Q: What does r²SCAN give for the crystalline V₃TaN₄/a-Al₂O₃ interface, interfacial oxygen 2 nm⁻² (remark: a learned potential made the glass)?
A: The work function of the parted electrode is 4.585 eV and the unrelaxed work of separation is 2.732 J/m².

Q: What does r2SCAN+rVV10 give for Cmcm CaTi2O4(021) on Fm-3m TiC(100)?
A: The work of separation is 2.90 J/m², the shortest distance across is 2.18 Å and the contact potential is -0.74 eV.

Q: What does r2SCAN+rVV10 with HSE06 band edges give for the V₃Ge(100) [Pm3̄n]/Ag₂GeS₃(100) [Cmc2₁] interface (remark: this method failed a lab check: a barrier's change between two metals on one substrate)?
A: The electron barrier is 1.00 eV and the hole barrier is 0.62 eV.

Q: What does HSE06 + SOC give for the Al₀.₆₂₅Ga₀.₃₇₅As/AlAs₀.₉₃₇₅P₀.₀₆₂₅ heterojunction on GaAs(110)?
A: The electron barrier from the first layer into the second is -0.225 eV, the hole barrier from the first layer into the second is 0.259 eV, the calculated first layer's gap is 1.952 eV and the calculated second layer's gap is 1.986 eV.

Task: estimate the r2SCAN with HSE06 band edges result for the NiAs/diamond(001) contact (remark: this method failed its lab check).
Answer: electron barrier 4.55 eV and hole barrier 0.74 eV

Q: What does r2SCAN+rVV10 with HSE06 band edges give for the CaF₂(110) [Fm3̄m]/Sn₂S₃(101) [Pnma] interface?
A: The valence offset (film less substrate) is -4.33 eV and the conduction offset (film less substrate) is 3.94 eV.

Q: What does r2SCAN+rVV10 with HSE06 band edges give for the NaRhO₂(0001) [R3̄m]/TlF(001) [Pbcm] interface?
A: The valence offset (film less substrate) is 1.35 eV and the conduction offset (film less substrate) is 1.10 eV.

Q: What does r2SCAN+rVV10 with HSE06 band edges give for the Ir(111)/V₂O₅(001) interface?
A: The electron barrier is 0.51 eV.

Q: What does r²SCAN give for the Si₀.₅Ge₀.₅/Si(111) heterostructure with an interfacial Ge or Si atom replaced by B (0.65×10¹⁴ per cm²) (remark: the alloy is an ordered stand-in)?
A: The segregation energy (from the interior of Si) is -0.24 eV and the segregation energy (from the interior of Si0.5Ge0.5) is 0.03 eV.

Task: estimate the r2SCAN+rVV10 result for a ZrNi₃(0001) [P6₃/mmc]/LuMg(111) [Pm3̄m] junction.
Answer: work of separation 3.68 J/m², shortest distance across 2.58 Å and contact potential 1.76 eV

Q: What does r2SCAN+rVV10 with HSE06 band edges give for a WSi₂N₄/MoTeSe van der Waals heterostructure (remark: this method failed a lab check: barrier for holes)?
A: The hole barrier from the lower sheet into the upper is -0.054 eV.

Task: estimate the r2SCAN+rVV10 result for a Mg₄Ta₂O₉(0001) [P3̄c1]/Sr₃P₂O₈(0001) [R3̄m] junction.
Answer: work of separation 1.61 J/m², shortest distance across 2.35 Å and interface dipole 2.02 eV

Task: estimate the r2SCAN+rVV10 result for an AuSn₄(001) [Ccce]/Sr₂Ru₃O₁₀(100) [C2/m] junction.
Answer: work of separation 1.84 J/m², shortest distance across 2.04 Å and contact potential 0.27 eV

Task: estimate the r2SCAN+rVV10 result for the In(101)/ZrSi₂(001) interface.
Answer: work of separation 1.41 J/m², work of adhesion (at most twice the metal's surface energy) 1.03 J/m², contact angle 0 degrees and spacing 2.09 Å

Q: What does r2SCAN+rVV10 give for a Ca(OH)₂(0001) [P3̄m1]/TiC(100) [Fm3̄m] junction (remark: this method missed its lab check)?
A: The static permittivity of the film along the normal is 4.31.

Q: What does r2SCAN+rVV10 with HSE06 band edges give for the CuGaSe₂(101) [I4̄2d]/InAs(110) [F4̄3m] interface?
A: The valence offset (film less substrate) is -0.21 eV and the conduction offset (film less substrate) is 0.87 eV.

Task: estimate the r2SCAN+rVV10 with HSE06 band edges result for Pm-3m Ca3PN(110) on Pbcn AlTaO4(010).
Answer: valence offset (film less substrate) 3.72 eV and conduction offset (film less substrate) 0.36 eV

Q: What does r2SCAN+rVV10 give for an Ar(110) [Fm3̄m]/Gd₂O₃(110) [Ia3̄] junction?
A: The work of separation is 0.17 J/m², the shortest distance across is 3.02 Å and the interface dipole is -0.32 eV.

Q: What does r2SCAN+rVV10 with HSE06 band edges give for the ThN(100) [Fm3̄m]/MgSc₂S₄(110) [Fd3̄m] interface (remark: this method failed a lab check: a barrier's change between two metals on one substrate)?
A: The electron barrier is 0.03 eV and the hole barrier is 2.58 eV.

Task: estimate the r²SCAN result for the ZrCr₂/O-terminated diamond(111) contact.
Answer: interface energy -4.64 J/m²

Task: estimate the r²SCAN result for the Ti₃Ir/AlP(001) contact.
Answer: interface energy 0.47 J/m²

Q: What does r2SCAN+rVV10 give for the Cu(111)/VB(111) interface?
A: The work of separation is 3.62 J/m², the work of adhesion (at most twice the metal's surface energy) is 3.62 J/m², the contact angle is 18 degrees and the spacing is 1.74 Å.

Task: estimate the r2SCAN+rVV10 result for a BN(110) [F4̄3m]/Nb₂O₅(100) [C2/c] junction.
Answer: work of separation 1.10 J/m², shortest distance across 1.47 Å and interface dipole 0.93 eV

Task: estimate the r2SCAN+rVV10 with HSE06 band edges result for the PtTe(0001) [R3̄m]/WS₂(0001) [P6₃/mmc] interface (remark: this method failed a lab check: a barrier's change between two metals on one substrate).
Answer: electron barrier 0.95 eV and hole barrier 0.56 eV

Task: estimate the r2SCAN+rVV10 with dielectric-dependent hybrid r2SCAN band edges result for the ZnSe(100) [F4̄3m]/GaAs(100) [F4̄3m] interface, lattice match 2 (remark: this method missed its lab check).
Answer: conduction offset (film less substrate) 0.64 eV
Experimentally, the interface of GaAs with ZnSe has a conduction band offset of 0.113 eV (in size, internal photoemission).

Task: estimate the a dielectric-dependent hybrid + SOC result for the BaZr₀.₇₅Sn₀.₂₅O₃/YLuO₃ heterojunction on BaZr₀.₇₅Sn₀.₂₅O₃(001).
Answer: hole barrier from the first layer into the second -0.694 eV, calculated first layer's gap 5.434 eV and calculated second layer's gap 6.017 eV

Task: estimate the r2SCAN+rVV10 result for a Rb₂S₃(110) [Cmc2₁]/Si(111) [Fd3̄m] junction.
Answer: shortest distance across 2.24 Å

Q: What does a dielectric-dependent hybrid + SOC give for the BiInO₃/KTaO₃ heterojunction on LaScO₃(001)?
A: The hole barrier from the first layer into the second is 0.628 eV, the calculated first layer's gap is 3.501 eV and the calculated second layer's gap is 3.646 eV.

Task: estimate the r2SCAN with HSE06's opening result for the amorphous SiO₂/largely crystalline HfO₂ stack with an La–W oxide layer (50% La, 50% W) at a total cation areal density of 10.9×10¹⁴ cm⁻² (remark: a learned potential made the glass; this method failed its lab check).
Answer: calculated slab gap 3.974 eV

Task: estimate the r2SCAN+rVV10 with HSE06 band edges result for the LaSe(100) [Fm3̄m]/KLaTe₂(101̄4) [R3̄m] interface (remark: this method failed a lab check: a barrier's change between two metals on one substrate).
Answer: electron barrier 0.18 eV and hole barrier 1.78 eV

Task: estimate the r2SCAN+rVV10 result for RuAl(110) on BaO(001) (rock salt structure) (remark: this method failed a lab check: a work of adhesion's change between two substrates).
Answer: work of separation 0.97 J/m², work of adhesion (at most twice the metal's surface energy) 0.97 J/m² and contact angle 130 degrees

Task: estimate the r²SCAN result for the ZrPt₃/Ge(110) contact.
Answer: interface energy 0.61 J/m²